Computed values

Calculations on AuSbS (Pca21, No. 29) with strained cells' levels (r2SCAN, without spin-orbit coupling) yield a conduction-band deformation potential of 1.6 eV. Calculations on AlLiSe2 (Pna21, No. 33) with strained cells' levels (r2SCAN, without spin-orbit coupling) yield a conduction-band deformation potential of 2.9 eV.